Calculated properties

| Formula | Symmetry | Functional | Imaginary dielectric function ε_2 (interband only) at 3 eV | Imaginary dielectric function ε_2 (interband only) at 5 eV |
|---|---|---|---|---|
| NbVB4 | P6/mmm | r2SCAN | 9.1 | 9.1 |